DFT results

β-Si<sub>3</sub>N<sub>4</sub>(0001) with surface densities of 6.0 nm⁻² for NH<sub>2</sub> and 6.0 nm⁻² for NH, band of the N-H stretch of weakly hydrogen-bonded NH bonded to Hf and Si (one mode per cell) at the reacting site before the step N-Hf(NH2)(NMe2)2* + NH3 → N-Hf(NH2)2(NMe2)* + HNMe2 (earlier: Hf(NMe2)4 binds at N-H and loses NMe2 as HNMe2, then NH3 replaces the grafted group's NMe2 with NH2, releasing HNMe2), 1.5 nm² cell / r2SCAN+rVV10 (remark: such values missed their lab check in r2SCAN+rVV10; rough for a hydrogen-bonded group) / anharmonic wavenumber (Morse estimate) 3370 cm-1
SnS-type monolayer of Pb<sub>2</sub>STe (Pb and S above, Pb and Te below), uniform polarization reversal at fixed lattice, s is the path length over all atoms / r2SCAN+rVV10 (remark: not checked against measurements) / polar displacement of the metals along the armchair axis at s = 0.82 Å -0.19 Å / polar displacement of the metals along the armchair axis at s = 0.92 Å -0.25 Å / polar displacement of the metals along the armchair axis at s = 1.05 Å -0.28 Å
aqueous conversion of [Ni(C6H18N4)(H2O)2]²⁺ (octahedral, triplet, ligand bound by 4 amine N) to [Ni(C6H18N4)]²⁺ (square planar, singlet, ligand bound by 4 amine N), balanced by liquid water; ligand, in any protonation state: triethylenetetramine / LC-ωPBE-D3(BJ)/SMD//B3LYP-D4 with no outer waters (remark: not checked against measurements) / standard Gibbs energy change at 25 °C -4.5 kJ/mol
rutile SnO2 (space group P42/mnm), Pd on Sn's site, charge +1, spin 1/2, about C2v symmetry, nucleus: Sn with 6 O at 2.06 to 2.07 Å, 3.71 Å from the atom with the most spin, mean of 2 alike / DD-PBE0 on HSE06 geometries / net spin on the atom (in its Voronoi cell) 0.000 electrons
amorphous oxide with a metal composition of In:Ga:Zn = 5:1:6, O atom (bonded to 1 In and 3 Zn at 1.94 to 2.22 Å), defect-free, quenched sample 5 / LAK on r2SCAN geometries (remark: such values missed their lab check; a learned potential made the glass) / quadrupole coupling C_Q of ¹⁷O 1.33 MHz
clean GaN(10-10) surface, reaction Ga(CH3)3(g) → Ga(CH3)2* + CH3* (dissociative adsorption; Ga(CH3)2 goes to the N atom and CH3 to the Ga atom) at two top atoms that face each other across a trough (bare Ga and bare N), 1.32 nm² cell / r2SCAN+rVV10 / zero-point correction to the activation barrier (from the adsorbed state) -0.01 eV / zero-point correction to the transition-state energy (relative to the separated reactants) 0.01 eV / zero-point correction to the adsorption energy before reaction 0.02 eV / zero-point correction to the reaction energy (from the separated reactants to the product) 0.02 eV
a-InGaO (In:Ga = 1:5), Ga atom (bonded to 4 O; to 5 O without the defect; 2.72 Å from the defect) at interstitial H (charge +1; as a hydroxyl; nearest metals Ga at 2.3 Å, Ga at 2.5 Å, Ga at 2.6 Å, Ga at 2.7 Å and Ga at 2.9 Å) / r²SCAN (remark: such values missed their lab check; a learned potential made the glass; the sign means little, as η is near 1) / quadrupole coupling C_Q of ⁷¹Ga 21.2 MHz / field-gradient asymmetry η 0.94
glassy In<sub>2</sub>O<sub>3</sub>, O atom (bonded to 4 In; 2.83 Å from the defect) at an O vacancy holding two H (charge +2; as one H on metal and a hydroxyl; the missing O was bonded to 4 In; nearest metals In at 2.0 Å, In at 2.3 Å, In at 2.4 Å, In at 2.9 Å and In at 4.0 Å) / r²SCAN (remark: not checked against measurements; a learned potential made the glass; without the cell's charged background, about 0.2 eV higher per unit of positive charge; with the core hole its sign may differ) / initial-state O 1s binding-energy shift (relative to its element's mean in the defect-free film) -0.11 eV / initial-state O 1s binding-energy shift (relative to the same atom without the defect) 0.14 eV